the decomposition of surface-bound HCOOH to surface-bound HCOO and H on Mo(321) with 5.4 coadsorbed I atoms per nm² (A = 1.11 nm²) was studied in harmonic transition-state theory on RPBE//rev-vdW-DF2 (remark: the layer rearranges into a higher form than its reference, and a lower one may exist; the reactant is unbound in this method, so this means little), where its log10 of the forward rate constant in s⁻¹ (200 °C) equals 13.0, its log10 of the forward rate constant in s⁻¹ (300 °C) equals 13.1 and its log10 of the forward rate constant in s⁻¹ (400 °C) equals 13.1.
a 4-cation-layer (10-10) free-standing slab of La2O3 in the hexagonal P-3m1 phase (hkl for a 3.9 × 3.9 × 6.1 Å cell, 2×1 in-plane cell, +2 H2O per face per 48 Å²) was studied in r2SCAN+rVV10 (remark: not checked against measurements; sensitive to the arrangement of H), where its change from the bulk in the spacing between cation layers 1 and 2 (counted from the face with the higher vacuum level) equals -1.7 %, its change from the bulk in the spacing between cation layers 2 and 3 (counted from the face with the higher vacuum level) equals 0.9 % and its change from the bulk in the spacing between cation layers 3 and 4 (counted from the face with the higher vacuum level) equals -1.4 %.
a regular Si-O bond near the interface of SiO2 on GaN(1-100) (1.3 Å into the amorphous SiO2 from interface 1, total charge 0, reaction: Si-O + HF → Si-F + H-O) was studied in r2SCAN + transition-state theory with a kT/h prefactor (remark: one path at one site in one model; not checked against measurements), where its log10 of the zero-point-corrected forward rate per second (at 125 °C) equals -7.4, its log10 of the zero-point-corrected forward rate per second (at 400 °C) equals 1.1, its log10 of the zero-point-corrected reverse rate per second (at 125 °C) equals 4.2 and its log10 of the zero-point-corrected reverse rate per second (at 400 °C) equals 8.0.
Within r2SCAN, rutile GeO2 (P42/mnm) with Hf on 6.25% of the Ge sites (2.2×10²¹ cm⁻³) (periodic array of neutral dopants, at the undoped r2SCAN lattice, no spin-orbit coupling) (remark: not checked against measurements) is found to have a shift of the valence band edge on doping (aligned at the host's cores) of -0.017 eV, a spectral weight kept by the valence band edge of 99 %, a share of the valence band edge on Hf of 0.1 %, a shift of the conduction band edge on doping (aligned at the host's cores) of 0.299 eV, a spectral weight kept by the conduction band edge of 91 % and a share of the conduction band edge on Hf of 0.8 %.